tetragonal cesium vanadium fluoride (Cs2VF4) (#139), (001) surface, film thickness 21.9 Å / r²SCAN (remark: not the ground state) / ionization potential: 0.94 eV